DFT results

formula  case  functional  remark  common logarithm of the rate coefficient in s⁻¹ for reaction from the adsorbed state at T = 100 °C  common logarithm of the rate coefficient in s⁻¹ for reaction from the adsorbed state at T = 200 °C  common logarithm of the rate coefficient in s⁻¹ for reaction from the adsorbed state at T = 300 °C  common logarithm of the rate coefficient in s⁻¹ for reaction from the adsorbed state at T = 400 °C
bare β-Si3N4(0001)  reaction ZrCl4 → ZrCl3* + Cl* (dissociative adsorption), 1.50 nm² cell  transition-state theory on rev-vdW-DF2//r²SCAN+rVV10  r2SCAN+rVV10 missed its lab check on barriers; a higher saddle may lie on the way; other bonds change too  -11.4  -6.2  -2.7  -0.3